First-principles data

1. polar Pca2₁ phase of Hf0.5Zr0.5O2 with 3.12 cat.% Ba and compensating vacancies on 1.56% of O sites, one Zr16Hf15BaO63 quasi-random supercell as a single-domain (111) film, equibiaxial strain of -1%, Voigt axes set with 1 on the long axis and 3 on the polarization vector counted from the fluorite structure: DFT (LDA) (remark: not checked against measurements) stiffness coefficient C11 413 GPa, stiffness coefficient C22 371 GPa, stiffness coefficient C33 358 GPa, stiffness coefficient C23 124 GPa, stiffness coefficient C13 134 GPa, stiffness coefficient C12 167 GPa
2. SiH2Cl2 adsorbed on bare TiN(100), coverage 0.86 per nm², intact: rev-vdW-DF2 (remark: the same calculation in r2SCAN+rVV10 missed its lab check; at best metastable, as a reacted form is lower in r2SCAN+rVV10) adsorption energy E_ads (negative = exothermic) -1.51 eV
3. elementary step NH3* + O* → NH2* + OH* on C49-phase TiSi2(021) with Si termination (axis order a < c < b): rev-vdW-DF2 (remark: not checked against measurements) reaction energy relative to isolated adsorbed species, without coadsorbate interactions -0.64 eV
4. Zr substituting for Ni at the Σ9 (221)[1-10] symmetric tilt grain boundary in CsCl-type NiAl, areal solute density 1/0.74 nm⁻²: RPBE (remark: not checked against measurements; a lower, rearranged form isn't counted) energy change on moving the solute from a substitutional site in bulk NiAl to the most stable segregation site -1.40 eV
5. wurtzite ZnO with Ca on 8.33% of the cation sites, stress-free, one quasi-random Zn44Ca4O48 cell, uniform polarization reversal through the layered hexagonal structure: DFT (LDA) (remark: not checked against measurements) transition-state energy for polarization switching, relative to the initial polar state 104.5 meV per formula unit, energy of the switched state relative to the initial state, with the dopant sites unchanged 0.0 meV per formula unit, switched charge density along c divided by two (Ps) 83.7 μC cm⁻²
6. Y-doped m-HfO2 (P21/c), 6.25 cat% Y, with 1.56% compensating O vacancies, film constrained in plane to the (001) net of the polar phase, biaxially strained by -3%, own lowest-energy orientation, alloy modeled by one Hf30Y2O63 SQS: DFT (LDA) (remark: not checked against measurements) ⟨ε^S⟩, static relative permittivity 16.4, static permittivity normal to the film at fixed strain, with its long axis along the film's normal and its twofold axis in the film's plane 14.3, direction-averaged optical permittivity 4.98, lowest principal static κ at fixed strain 14.1, intermediate principal static dielectric constant (strain-clamped) 17.0, greatest principal value of the static relative permittivity tensor at zero strain change 18.1
7. low quartz (SiO2), substitutional carbon impurity at the oxygen site neighboring interstitial hydrogen, charge state 0, total spin 1/2, approximate point group C1: PBEsol on HSE06 geometries total spin population on the C atoms 0.75 electrons, total spin population on the H atoms 0.07 electrons, total spin population on the O atoms 0.14 electrons, total spin population on the Si atoms 0.05 electrons
8. Cl atom loss from gaseous TaCl2I to form TaClI: ωB97M-V//ωB97X-D3(BJ) (remark: not checked against measurements; a ground state's spin is unsure) bond cleavage energy at 0 K 4.87 eV
9. Mn-doped Σ3 (112)[1-10] symmetric tilt grain boundary of fcc Rh, on a Rh site at a distance of 0.5 Å from the grain boundary plane, 1 solute atom per 0.71 nm² of boundary: DFT-r2SCAN (remark: this method missed its lab check) dopant or impurity segregation energy, bulk Rh substitutional site as zero (negative if trapped) 0.03 eV
10. clean molybdenum (110) surface, bis(ethylbenzene)molybdenum adsorbed on a full inhibitor layer of aniline (bound by aniline → C6H6N* + ½ H2; 2.6 per nm²), less one molecule per cell,, cell footprint 1.54 nm²: rev-vdW-DF2//r2SCAN+rVV10 (remark: not checked against measurements; a structure isn't fully relaxed) molecular adsorption energy, E(surface + molecule) − E(surface) − E(molecule) -1.16 eV
11. reaction Zn(dmap)* → Zn* + dmap* on Ni(111), dmap: 1-dimethylamino-2-propoxide: RPBE//rev-vdW-DF2 transition-state energy relative to the adsorbed reactant 0.61 eV
12. self-trapped-hole peroxide state (q = +2) in low-density amorphous InGaZnO4 (ρ = 5.24 g/cm³), within a few Å of an O site at EV, initially d(O–Zn) = 1.83, 1.90 Å and d(O–In) = 2.11 Å: HISS (remark: a learned potential made the glass; not checked against measurements, and a related check on crystals missed; one site in one model) (2+/0) level's depth below the conduction band minimum 2.59 eV, (2+/0) level relative to the valence band maximum 0.85 eV